Simulation summary

Compound	Case	Functional	Remark	Result
AlCl3F adsorbed on Al-terminated Al3Ta(110) precovered with 8.6 F per nm²	1.4 nm² cell	rev-vdW-DF2	the surface itself rearranges; an adsorbed state may be short-lived	shortest Cl–Al bond length between adsorbate and surface 2.37 Å; shortest F–Al bond length between adsorbate and surface 1.83 Å; d_max(Al-Cl) within the adsorbate 2.26 Å; Al–F bond length in the adsorbate 1.79 Å
SiMe3Cl adsorbed on fluorinated α-Al2O3(0001), with 5.1 terminal F and 5.1 bridging F per nm²	coverage 0.73 per nm², intact	r2SCAN+rVV10	-	shortest bond from adsorbate Cl to surface Al 2.37 Å; largest Δd(Si-Cl) on adsorption 0.119 Å; largest Δd(Si-C) on adsorption -0.015 Å
AlCl4 adsorbed on θ-CuAl2(101) (Al/Cu-terminated)	-	rev-vdW-DF2	some starts fell apart, so it may be short-lived	shortest Cl–Al bond length between adsorbate and surface 2.42 Å; d_max(Al-Cl) within the adsorbate 2.27 Å
Cl/RhAl(110) (Al/Rh termination, P precoverage 7.9 nm⁻²)	slab area 1.01 × 10⁻¹⁴ cm² per cell	rev-vdW-DF2	the layer has a lower arrangement that the search missed; the search may have missed a lower arrangement of the layer	shortest Cl–Al bond length between adsorbate and surface 2.21 Å